DFT results

With HSE06, we obtain for oxygen vacancy with incorporated hydrogen near the interface between amorphous HfO$_2$ and the amorphous InGa$_3$Zn$_2$O$_8$ beneath it (distance from interface 1 into the amorphous HfO$_2$: 2.0 Å) (remark: one site in one model; includes a wider rearrangement of the stack; a lower structure may be missing; the passivant doesn't stay bonded at the defect; binding against interstitial H probably comes from the glass's unlike sites, not an attraction; not checked against measurements) a H binding energy relative to interstitial H 3.8 Å into a-HfO$_2$, positive if bound, E$_F$ at midgap of a-InGa$_3$Zn$_2$O$_8$ of 0.51 eV.